First-principles data

In the lab, O2Ti (rutile, P42/mnm) shows a mean surface energy of 2.2 J/m² (surface enthalpy). Calculations on the O2Ti-II (001) surface [Pbcn] (7.3-Å-thick slab) with LDA+U (remark: doubtful: it includes the strain energy of another functional's geometry) yield a surface energy of 1.8 J/m². Calculations on the CoLuSeTe (11-20) surface [P3m1] (7.5-Å-thick slab) with PET-OMat-S (machine-learned potential) yield a surface energy of 0.6 J/m². Calculations on the GeSiW (100) surface [Cmcm] (6.9-Å-thick slab) with LDA (remark: doubtful: it includes the strain energy of another functional's geometry) yield a surface energy of 2.3 J/m². With PET-MAD-S 1.6 (machine-learned potential), we obtain for the AsGa3Sb2 (11-20) surface [P3m1] (6.4-Å-thick slab) a surface energy of 0.6 J/m². With r2SCAN, we obtain for the CdMg3Te6Zn2 (10-10) surface [P31m] (6.7-Å-thick slab) a surface energy of 0.3 J/m². Calculations on the GeSnW (100) surface [C2/m] (4.3-Å-thick slab) with r2SCAN (remark: doubtful: it includes the strain energy of another functional's geometry) yield a surface energy of 1.2 J/m². Calculations on the (010) surface of Ag2CuAl [Cm] (5.9 Å film) with PET-OMat-S (machine-learned potential) yield a surface energy of 1.1 J/m². Calculations on the C2PbSi (11-20) surface [P3m1] (6.8-Å-thick slab) with PW91 yield a surface energy of 1.1 J/m². Calculations on the thortveitite-type As2Mg2O7 (110) surface (15.5-Å-thick slab) with PBEsol (remark: doubtful: it includes the strain energy of another functional's geometry) yield a surface energy of 0.6 J/m². With rev-vdW-DF2, we obtain for the As2BaCu2 (100) surface [I4/mmm] (10.5-Å-thick slab) (remark: doubtful: it includes the strain energy of another functional's geometry) a surface energy of 0.9 J/m². When the (110) surface of InP (F-43m) is measured, the surface energy is 0.86 J/m² (single crystal, (110) face, indentation bend fracture). Calculations on the InP (110) surface (8.3-Å-thick slab) with PBEsol yield a surface energy of 0.7 J/m². Calculations on the ordered Hf0.5Ti0.5Si (010) surface [P2_1/m] (7.4-Å-thick slab) with r2SCAN yield a surface energy of 2.0 J/m². Calculations on the C2HfSi (11-20) surface [P3m1] (5.0-Å-thick slab) with PBEsol yield a surface energy of 2.0 J/m². With PBEsol, we obtain for the AuVZn2 (110) surface [P4/mmm] (3.9-Å-thick slab) a surface energy of 1.4 J/m². With WC, we obtain for the MoSi6W2 (001) surface [C2/m] (13.4-Å-thick slab) (remark: doubtful: it includes the strain energy of another functional's geometry) a surface energy of 3.1 J/m². With r2SCAN, we obtain for the (11-20) surface of NiAl [R-3m] (4.1 Å film) a surface energy of 2.0 J/m². Calculations on the Co2Pd (11-20) surface [P-3m1] (3.9-Å-thick slab) with MEAM (force field) yield a surface energy of 2.0 J/m². When O2Si (phase not stated) is measured, the mean surface energy is 0.287 J/m². With r2SCAN, we obtain for the (001) facet of stishovite (O2Si) [P4_2/mnm] (12.1-Å-thick slab) a surface energy of 2.9 J/m². Calculations on the ordered Sn0.5Ge0.5Te (010) surface [Cm] (10.7-Å-thick slab) with r2SCAN yield a surface energy of 0.3 J/m². Calculations on the AgCdLi2 (100) surface [F-43m] (6.9-Å-thick slab) with PET-OMAD-S (machine-learned potential) yield a surface energy of 0.7 J/m². With LDA, we obtain for the ordered PtCd0.5Zn0.5 (110) surface [P4/mmm] (4.1-Å-thick slab) a surface energy of 2.1 J/m². Calculations on the Cu3InO2 (0001) surface [R-3m] (6.5-Å-thick slab) with RPBE (remark: doubtful: it includes the strain energy of another functional's geometry) yield a surface energy of 0.1 J/m². As measured, Cu (Fm-3m) has a mean surface energy of 1.78 J/m². With EAM (force field), we obtain for the Cu (111) surface (22.6-Å-thick slab) a surface energy of 1.2 J/m². Calculations on the SnTe2 (001) surface [Pa-3] (3.7-Å-thick slab) with r2SCAN (remark: doubtful: it includes the strain energy of another functional's geometry) yield a surface energy of 0.3 J/m².